Simulation summary

MoO2Cl2 adsorbed on a full inhibitor layer of butanethiol (bound by BuSH + F* → C4H9S* + HF; 4.2 per nm²) on a-HfO₂ with 6.7 F/nm² (1.19 nm² cell, gas at 10 Pa) was studied in transition-state theory on rev-vdW-DF2//r2SCAN+rVV10 (remark: not checked against measurements; one patch of a glass that a learned potential made; the slab has a lower form; with estimated vibrations), where its lg θeq for molecular adsorption at 400 °C, with no reactions considered equals -8.1.

Within transition-state theory on ωB97M-V//r2SCAN+rVV10, (cyclopentadienyl)tris(dimethylamido)hafnium adsorbed on Cl-terminated α-cristobalite SiO₂(101) (4.9 Cl/nm²) (1.63 nm² cell, gas at 10 Pa) (remark: not checked against measurements) is found to have a lg θeq for molecular adsorption at 250 °C, with no reactions considered of -8.3.

Within transition-state theory on optB88-vdW//r2SCAN+rVV10, H2 adsorbed on a full inhibitor layer of 1-hexyne (bound by BuCCH → C6H9* + ½ H2; 5.6 per nm²) on clean (100) surface of TiN (1.78 nm² cell, gas at 10 Pa) (remark: r2SCAN+rVV10 missed its lab check on layers' densities and losses; may be too slow, as its settled product isn't used) is found to have a lg θeq for molecular adsorption at 250 °C, with no reactions considered of -7.7.

Bis(acetylacetonato)dioxomolybdenum adsorbed on a full inhibitor layer of (dimethylamino)trimethylsilane (bound by SiMe3(NMe2) → SiC5H14N* + ½ H2; 2.0 per nm²), less one molecule per cell, on clean (110) surface of tungsten (1.48 nm² cell, gas at 10 Pa) was studied in transition-state theory on r2SCAN+rVV10 (remark: not checked against measurements; with estimated vibrations), where its lg θeq for molecular adsorption at 250 °C, with no reactions considered equals 0.0.

RuO4 adsorbed on a full inhibitor layer of thiophene (bound by thiophene → C4H3S* + ½ H2; 4.7 per nm²), less one molecule per cell, on bare Cu(111) (1.48 nm² cell, gas at 10 Pa) was studied in transition-state theory on rev-vdW-DF2//r2SCAN+rVV10 (remark: not checked against measurements; with estimated vibrations), where its lg θeq for molecular adsorption at 250 °C, with no reactions considered equals 0.0.

Dimethylbis(methylcyclopentadienyl)hafnium adsorbed on clean (0001) surface of ruthenium (1.57 nm² cell, gas at 10 Pa) was studied in transition-state theory on optB88-vdW//r2SCAN+rVV10 (remark: not checked against measurements; the adsorbed molecule has a nearly broken bond), where its lg θeq for molecular adsorption at 250 °C, with no reactions considered equals 0.0.